DFT results

With PBEsol ΔSCF on r²SCAN+rVV10 geometries, we obtain for a surface Ta atom (bonded to H and 3 N, and to O of the adsorbate; level with the adsorbate-free surface's top heavy atom; one of 2 alike) beside reacted MeOH (split into CH3O (on Ta) and H (on Ta)) on bare θ-TaN(0001), ending in Ta (coverage 1.12 per nm²) (remark: its lab check passed, but had no case like this; the surface is metastable, as it has a lower form; its calibration, in a metal, may not carry over; other products may be lower) a Ta 4f7/2 core-level binding energy relative to E_F (calibrated against one experimental peak) of 22.99 eV.
Calculations on substitutional lanthanum (La_Si) near the interface in an amorphous La2O3-on-SiO2 stack, both layers amorphous (3.0 Å into the amorphous SiO2 from interface 1, at a site bonded to 4 O) with HSE06 (remark: one site in one model; shallow levels aren't counted; includes a wider rearrangement of the stack) yield a stable charge state q for any E_F in the a-La2O3 gap of -1 e.
Calculations on the etch step (*F)(*PF)GaF2 → the surface without it + GaF3(g) (GaF3 leaving; once the site has reacted with 3 F2) on clean GaP(110) (1.25 nm² cell) with HSE06-D3(BJ)//r²SCAN+rVV10 (remark: not checked against measurements; it's only for a move to another site) yield a ΔE_r for forming the adsorbed products, before they desorb of -0.04 eV.
Calculations on a Ge2O≡Si• center near the interface of HfO2/SiO2 with Si0.75Ge0.25(001) coherently strained to Si (0.4 Å into the Si0.75Ge0.25 from interface 4, the lower (001) face of Si0.75Ge0.25 against SiO2, total charge 0, reaction: Si• + HF → Si-F + H) with LC-ωPBE (remark: one path at one site in one model; the released atom ends up bonded, not free; an end point may not be fully relaxed; more than one step, with one saddle converged; not checked against measurements) yield a TS energy referenced to the separated reactants, neutral dangling bond and gas-phase HF of 0.89 eV.